Computed values

scalar-relativistic ωB97M-V run on free pair of neutral hydrogen and chlorine atoms, pair energy minus the sum of the isolated-atom energies, lowest state found (remark: not checked against measurements) finished: interaction energy at a separation of 0.25 Å = 285.4 eV, interaction energy at a separation of 0.3 Å = 202.3 eV, interaction energy at a separation of 0.35 Å = 147.9 eV, interaction energy at a separation of 0.4 Å = 109.3 eV, interaction energy at a separation of 0.45 Å = 80.86 eV, interaction energy at a separation of 0.5 Å = 59.47 eV
ωB97M-V//ωB97X-D3(BJ) run on the product complex of the gas-phase reaction Hf(CH3O)3Cp + HOSiH2OSiH2OH → Hf(OSiH2OSiH2OH)(CH3O)2Cp + CH3OH, singlet; path: direct proton transfer from the second OH; second reactant: a molecular model of a pair of neighbouring silanols; surface modeled: silica (remark: not checked against measurements) finished: ΔH(298 K) relative to separated reactants = -103.4 kJ/mol
r2SCAN+rVV10 run on Si/V_C-graphene (one Si atom, single vacancy, free-standing sheet), at the penetration transition state finished: maximum guest harmonic frequency in the rigid-sheet approximation = 810 1/cm, 2nd highest harmonic normal-mode frequency of the guest with all host atoms fixed = 809 1/cm
LAK on r2SCAN geometries run on amorphous 3:1:2 indium-gallium-zinc oxide, O atom (neighbours Ga at 1.94 Å (which has 6 O), Zn at 1.99 Å (5 O), In at 2.05 Å (3 O), Zn at 2.33 Å (5 O); 3.69 Å from the defect) at an O vacancy (charge +1; the missing O was bonded to 1 In, 2 Ga and 1 Zn; nearest metals In at 1.8 Å, Ga at 2.1 Å, Zn at 2.1 Å, Ga at 2.2 Å and In at 3.8 Å) (remark: a learned potential made the glass; it may ionize in a larger cell; this form is never the stable one in HSE06) finished: Ns↑ − Ns↓ in the atom's PAW sphere = 0.003 electrons, p-orbital spin population in the atom's PAW sphere = 0.038 electrons
r2SCAN ΔSCF on r2SCAN+rVV10 geometries run on clean Al(111), surface Al atom (bonded to 6 Al, and to Cl of the adsorbate; 0.3 Å above the adsorbate-free surface's top heavy atom) beside intact adsorbed HfCl4, at a coverage of 0.91/nm² (remark: its lab check passed, but had no case like this) finished: Al 2p3/2 BE (vs. EF, one-point calibration to experiment) = 73.15 eV, Al 2p3/2 binding energy shift relative to the substrate peak = 0.50 eV, Al 2p3/2 CLS in the initial-state approximation, relative to the substrate peak = 0.50 eV, final-state relaxation term in BE(Al 2p3/2) − BE(substrate Al 2p3/2) = 0.00 eV
scalar-relativistic r2SCAN run on free pair of neutral potassium and antimony atoms, lowest-lying state found, taken as positive with the positive pole at Sb finished: μ(R = 1.2 Å) = -6.27 D, μ(R = 1.3 Å) = -6.37 D, μ(R = 1.4 Å) = -6.38 D, μ(R = 1.5 Å) = -6.37 D, μ(R = 1.6 Å) = -6.37 D, μ(R = 1.8 Å) = -6.42 D
ωB97M-V/SMD//B3LYP-D4 run on second transition state in the aqueous cleavage of the Si-F bond of SiF3-F by NH3, 3 further explicit waters, etchant at 1 mol/L, associative path; at this point: 2 H transfers finished: Wiberg bond index (WBI) for the Si-F bond to the departing group = 0.56, IAO atomic charge at the Si centre = 2.08 e, partial charge on the leaving fluorine from intrinsic atomic orbital analysis = -0.63 e
r2SCAN-D4//ωB97X-D3(BJ) run on gas-phase dissociative ionization e⁻ + SiH3(iPr-amd) → SiH3⁺ + iPr-amd + 2 e⁻, iPr-amd: N,N'-diisopropylacetamidinato (remark: not checked against measurements) finished: thermodynamic energy threshold E_thr at 0 K = 11.87 eV
r²SCAN run on amorphous 2:1:1 indium-gallium-zinc oxide, In atom (bonded to 6 O at 2.16 to 2.26 Å), defect-free quenched configuration #6 (remark: such values missed their lab check, which had only other elements; a learned potential made the glass) finished: ¹¹⁵In quadrupolar coupling constant C_Q = 138 MHz, quadrupolar asymmetry parameter ηQ = 0.36
ωB97M-V/SMD//B3LYP-D4 with 12 explicit outer waters run on aqueous [Ga(NH2OH)(H2O)5]³⁺, octahedral, singlet, ligand bound by 1 O on N, protonated at amine N; ligand, in any protonation state: hydroxylamine finished: total IAO charge on the outer water molecules = 0.85 e
r2SCAN+rVV10 run on wurtzite ZnO doped with 33.3% Mg on the cation sites, (0001) film biaxially strained by +2%, one Zn32Mg16O48 SQS, P reversal in 48 f.u., lowest path found, path unconstrained finished: transition-state cell volume normalized per cation site = 23.89 Å3, c/a ratio at the transition state = 1.530, calculated band gap (at the transition state) = 2.05 eV
harmonic transition-state theory on RPBE//rev-vdW-DF2 run on dissociation of adsorbed SiI2 into adsorbed SiI and an adsorbed I atom on Ni-terminated δ-Ni2Si(100) (axes b < a < c) (remark: a bond is so stretched that an adsorbate may be little more than its pieces; the saddle has no imaginary mode on a rigid slab) finished: log10 of the forward rate constant in s⁻¹ at 200 °C = 12.4, log10 of the forward rate constant in s⁻¹ at 300 °C = 12.3, log10 of the forward rate constant in s⁻¹ at 400 °C = 12.3, log10 of the reverse rate constant in s⁻¹ at 300 °C, per site at unit coverages = 8.8
PBEsol on r2SCAN geometries run on SZn (P63mc), (0001) lamella of four cubic-stacked layers, two-interface total finished: −eΔφ across the fault, going toward the cation face (φ = electrostatic potential) = -0.032 eV
r²SCAN run on indium- and yttrium-codoped wurtzite AlN, with 8.33% and 8.33% of cation sites occupied, respectively, fully relaxed Al40In4Y4N48 supercell, one special quasi-random structure (remark: the same calculation in r2SCAN+rVV10 missed its lab check) finished: electronic dielectric constant in the basal plane = 4.65, ε∞,∥ = 4.81
B3LYP-D4/C-PCM run on Si–Si oxidation in SiF3–Si(SiH3)3 (Si cluster model) by CH3COOOH(aq), stepwise oxidative pathway, 1 M etchant, 3 added explicit waters (remark: this method missed its lab check) finished: free-energy increase ΔG at 25 °C between the two states identified by ωB97M-V as setting the barrier = 30.6 kJ/mol
r2SCAN+rVV10 run on clean Si0.5Ge0.5(001)-2×1, band of the bend of SiH bonded to Ge and two Si (2 modes per cell) at the reacting site after the step AsH3(g) → AsH2* + H* (at the two atoms of one dimer (bare Si and bare Si)), cell area 2.5 nm² (remark: the product may have lower forms) finished: ω_harm (lowest mode of the band) = 609 1/cm, ω_harm (highest mode of the band) = 622 1/cm
HSE06 ΔSCF on r2SCAN geometries run on GaInO4Zn (P2/m), O–Mg defect pair (O_i–Mg_Zn), Ga and Zn ordered in rows, charge +2, atom: Mg with 6 O at 1.92 to 2.39 Å, part of the defect (remark: such values missed their lab check, which had only other elements; the frozen core may make Mg's shifts 10 to 20% too large) finished: ΔEB(Mg 2p) relative to Mg_Zn (q = 0) = 1.10 eV
ωB97X-D3(BJ) run on complex formed between Si(OCH3)3(CH2CH2CH3) and C6H5OH in the gas phase before they react to yield Si(OCH3)2(OC6H5)(CH2CH2CH3) and CH3OH, singlet; second reactant: a molecular model of a phenolic hydroxyl; surface modeled: an oxidised carbon mask, or a resist finished: r(H–O) for the bond made in the reaction = 1.82 Å, hydrogen-oxygen bond order from Mayer analysis for the bond that the reaction forms = 0.06
rev-vdW-DF2 run on Mo(c-CCHCHCHCHCH)* → Mo* + c-CCHCHCHCHCH* on Mo(321) (remark: this method missed its lab check; the barrier may be far too high, as the path may not begin at the reactant's lowest pose) finished: Ea from the adsorbed reactant = 1.35 eV
PW6B95-D3(BJ)//ωB97X-D3(BJ) run on SiH2I2 + Al(C2H5)3 → SiHI2CH2CH3 + AlH(C2H5)2 (gas-phase ligand exchange) (remark: not checked against measurements) finished: H(TS) − H(separated reactants) at 298 K on the singlet (S = 0) surface = 37.5 kJ/mol
HSE run on α-Al2O3, substitutional S impurity at the O site, total spin moment of 0 μB in the +2 charge state and 1 μB in the +1 charge state (remark: one charge is never the lowest (negative U); a lower electronic state was found; one vibration describes it poorly; such barriers missed their lab check, and real ones can be far lower) finished: ΔEb for electron capture, q = +2 (classical, from potential energy curves along the configuration coordinate) = 1.65 eV, ΔEb for e⁻ capture (Marcus), initial charge state +2 = 0.99 eV, classical activation energy for hole capture at charge +1, from the CC diagram = 0.07 eV, Eb (Marcus), hole capture, q = +1 = 0.09 eV
transition-state theory on rev-vdW-DF2//r2SCAN+rVV10 run on amorphous SiO2 with 4.1 OH/nm², bis(ethylcyclopentadienyl)ruthenium adsorbed on a full inhibitor layer of CF3COOH (bound by CF3COOH + OH* → C2O2F3* + H2O; 3.4 per nm²), 1.45 nm² supercell (remark: not checked against measurements; crowded by its periodic images; one patch of a glass that a learned potential made; the slab has a lower form; with estimated vibrations) finished: base-10 logarithm of the rate constant for desorption of the intact molecule in s⁻¹ at 150 °C = 12.1
CCSD(T)//ωB97X-D3(BJ) run on gas-phase dissociative ionization e⁻ + EtCOOH → CH3CHC(O)OH⁺ + H + 2 e⁻, parent molecule: propionic acid finished: thermodynamic energy threshold E_thr at 0 K = 12.50 eV
optB88-vdW//r2SCAN+rVV10 run on clean W(110), reaction AlMe2(OiPr) → AlMe(OiPr)* + Me* (AlMe2(OiPr) = isopropoxodimethylaluminium), 1.13 nm² supercell (remark: not checked against measurements) finished: E(adsorbed products) − E(separated reactants), with the surface annealed = -2.83 eV